Compound & Space group & Case & Theory & Lattice strain Δd/d$_{0}$ of the (11$\bar{2}$0) planes [%] \\
\hline
Hf$_{2}$InN & P6$_{3}$/mmc & (11$\bar{2}$0) biaxial strain, ε = +2% & r2SCAN & -1.134 \\
15R-carborundum & - & (11$\bar{2}$0) biaxial strain, ε = -0.8% & HSE06 & 0.278 \\
AlBGa$_{2}$P$_{4}$ & R3m & (11$\bar{2}$0) biaxial strain, ε = -2.25% & r2SCAN & 1.460 \\
corundum-type diindium trioxide & - & (11$\bar{2}$0) biaxial strain, ε = +0.75% & r2SCAN & -0.698 \\
CSe$_{2}$TaV & P3m1 & (11$\bar{2}$0) biaxial strain, ε = +0.75% & r²SCAN+D3(BJ) & -0.179 \\
MgZrTeO6 & P312 & +3% biaxial strain in the (11-20) plane & HSE06 & -2.202 \\
zinc monoxide & - & (11$\bar{2}$0) biaxial strain, ε = +0.8% & r2SCAN & -0.828 \\
Pb$_{5}$S$_{4}$Te & R$\bar{3}$m & (11$\bar{2}$0) biaxial strain, ε = +2% & HSE06 & -1.434 \\
Ba3Sc4O9 & R-3 & +3% biaxial strain in the (11-20) plane & r2SCAN & -1.644 \\
CdGaSSb & R3m & (11$\bar{2}$0) biaxial strain, ε = -0.8% & HSE06 & 0.523 \\
lutecium & P6$_{3}$/mmc & (11$\bar{2}$0) biaxial strain, ε = +3% & r2SCAN & -1.630 \\
HSY & P6$_{3}$/mmc & (11$\bar{2}$0) biaxial strain, ε = +1% & HSE06 & -0.451 \\